## HT-GePtTi [Pnma, orthorhombic], +1.5% shear strain between [001] and [100]
r²SCAN results
mean distance to the nearest neighbour: 2.516 Å
shortest distance from Ge to its first shell of neighbours: 2.441 Å
longest distance from Ge to its first shell of neighbours: 2.841 Å